Calculated properties

With DFT (r2SCAN), we obtain for LaPdAs (space group P63/mmc) an elastic constant (C11) of 183 GPa, an elastic constant (C12) of 96.6 GPa, an elastic constant (C13) of 56.6 GPa, an elastic constant (C33) of 131 GPa and an elastic constant (C44) of 37.1 GPa. With DFT (r2SCAN), we obtain for Au2BiZn2 (space group I4/mmm, #139) an electrons per atom (filled shells, Au 5d) of 9.7, a band centre from the Fermi level (filled shells, Au 5d) of -4.97 eV, an electrons per atom (filled shells, Zn 3d) of 10, a band centre from the Fermi level (filled shells, Zn 3d) of -7.60 eV, an electrons per atom (filled shells, Bi 6s) of 2.0 and a band centre from the Fermi level (filled shells, Bi 6s) of -11.04 eV. With DFT (r2SCAN), we obtain for CaY2Au4In (space group R-3m) an interband ε2 (3 eV) of 8.3 and an interband ε2 (5 eV) of 5.3. Calculations on Al4ZnZr (space group Cmmm, #65) with DFT (r2SCAN) yield an energy of formation of -0.25 eV/atom. With DFT (r2SCAN), we obtain for Au6HfPd (space group C2/m, #12) a plasma frequency of 4.71 eV, a rms Fermi velocity of 5.97 ×10⁵ m/s, a resistivity times mean free path of 14.1 ×10⁻¹⁶ Ω m², a lowest plasma frequency of 4.25 eV, a highest plasma frequency of 5.19 eV and a resistivity times mean free path along best axis of 11.9 ×10⁻¹⁶ Ω m². With r2SCAN+rVV10, we obtain for AuITe2 (space group Pmma, #51) a reflectance (450 nm) of 41 %, a reflectance (550 nm) of 49 %, a reflectance (633 nm) of 52 % and a reflectance (650 nm) of 53 %. Calculations on La2Si2Sn (space group Cmmm, #65) with DFT (r2SCAN) (remark: elastically unstable) yield a density of 5.89 g/cm³. With DFT (r2SCAN), we obtain for BaMg2IrGe (space group P4/mmm) an interband ε2 (3 eV) of 14 and an interband ε2 (5 eV) of 6.4. Calculations on Y3Au2Zn4 (space group C2/m) with DFT (r2SCAN) yield a resistivity times mean free path along worst axis of 17.0 ×10⁻¹⁶ Ω m². With r2SCAN+U, we obtain for CrH2LiO10P2V (space group P1, #1) a net moment of 0.24 μB/atom. With DFT (r2SCAN), we obtain for In2LaPd4Sn (space group R-3m, #166) a quadrupole coupling size (In) of 189 MHz, a highest NQR line (In) of 31.5 MHz, a field gradient Vzz (Sn) of 4.47 ×10²¹ V/m² and a field gradient's asymmetry (Sn) of 0.00. With DFT (r2SCAN), we obtain for Cu3F12HgRb2 (space group C2/m, #12) a magnetisation of 0.067 T and a spin polarisation at Fermi level of 53 %. With DFT (r2SCAN), we obtain for Cr3Pt5 (space group Cmmm) a log moment slope with log volume of 0.82 and a hydrostatic bulk modulus of 213 GPa. With DFT (r2SCAN), we obtain for AgAl7Zn4 (space group P-3m1, #164) a wavelength (dip in reflectance) of 610 nm and a reflectance (dip in reflectance) of 82 %. Calculations on wolframite-type FeNbO4 with r2SCAN+U yield an elastic constant (C44) of 76.2 GPa, an elastic constant (C55) of 108 GPa, an elastic constant (C66) of 65.8 GPa, an elastic constant (C15) of -7.8 GPa, an elastic constant (C25) of -15.0 GPa and an elastic constant (C35) of -24.7 GPa. With DFT (r2SCAN), we obtain for Nb5Sn2Ti (space group P-4m2, #115) a mean spins with what they induce (Ti) of 1.18 μB.